We ran transition-state theory on PBEsol with r2SCAN+rVV10's prefactor on a single titanium atom on the (111) face of gold (remark: the same calculation in r2SCAN+rVV10 missed its lab check on barriers; the adatom is metastable, as it's lower once it enters or rearranges the surface; only a scale, as the barrier is under 3 kT) and found that its rate per path of hopping in the easiest direction (25 °C) is 2.5e+11 s⁻¹, its rate per path of hopping in the easiest direction (100 °C) is 4e+11 s⁻¹, its rate per path of hopping in the easiest direction (250 °C) is 7.1e+11 s⁻¹ and its rate per path of hopping in the easiest direction (400 °C) is 9.7e+11 s⁻¹.